According to DFT (r2SCAN), a (1 1 3)-oriented surface of distrontium silicate (Sr2SiO4) [Cmc21] (remark: perhaps lowered by a distortion) has a surface energy σ of 0.55 J/m^2. At the r²SCAN+U level, La2MnZrO6 [P21/c] shows a density of 6.26 g/cc and a formation energy with respect to competing phases of 2 meV atom⁻¹. At the DFT (r2SCAN) level, Ba2In7Ge [P4mm] shows a density of 6.47 g/cc, a formation energy with respect to competing phases of 18 meV atom⁻¹, an E_coh of 2.95 eV per atom and a N(E_F) of 0.26 per eV per atom. According to DFT (r2SCAN), Cs12Rb [Im-3] has a magnetization M of 0.00 μ_B/atom. At the perturbation theory (r²SCAN) level, BeSnP2 [I-42d] shows an electronic contribution to the dielectric constant as entered in AMSET of 9.8. At the r²SCAN, from the optical spectrum level, Rh2InSi [Pmmn] shows a ħω_p (Drude) of 4.70 eV. According to hybrid DFT (HSE06), LuBiO3 [R3c] has a minimum vertical separation between the two lowest conduction bands near the CBM (HSE06, up to 5 eV) of 0.27 eV. According to anisotropic Eliashberg theory in r²SCAN, CuGa3 [Immm] has a superconducting transition temperature from anisotropic Eliashberg theory with the r2SCAN functional of 2.2 K. At the time-dependent r²SCAN level, ZrNb3C4 [R-3m] shows a TDDFT principal electron energy-loss peak position of 23.5 eV. At the DFT (r2SCAN) level, Ag2Ga2TeS3 [C2] shows a computed bandgap of 1.33 eV. At the r²SCAN+rVV10 level, a (01-18)-oriented surface of CaY3In4 [R-3m] shows an E_vac − E_F of 3.59 eV. According to DFT (r2SCAN), Cu2HgSnSe2S2 [C2] has a density of 6.05 g/cc, a formation energy with respect to competing phases of 20 meV atom⁻¹ and an E_coh of 3.17 eV per atom. At the r²SCAN, from the optical spectrum level, Nd4GeTe3 [I4/mmm] shows a ħω_p (Drude) of 3.84 eV. At the hybrid DFT (HSE06) level, Ba3Ti3O8 [C2/m] shows a computed smallest direct gap of 0.93 eV, a density of 5.78 g/cc and a formation energy with respect to competing phases of 29 meV atom⁻¹. At the DFT (r2SCAN) level, BaCo2N2 [I4/mcm] shows a heat of formation of -0.37 eV per atom. At the r²SCAN+U level, NiMnIn2O6 [P21/c] shows a density of 7.00 g/cc and a formation energy with respect to competing phases of 43 meV atom⁻¹.